Task: estimate the r²SCAN (VASP, on a learned potential's structure) result for Si(111)/SiO₂ interface model A with P hopping via Si³⁺-O-Si³⁺ (site 36, θ(Si-O-Si) = 152°).
Answer: energy difference for the hop (final minus initial) -0.132 eV and E_mig 1.37 eV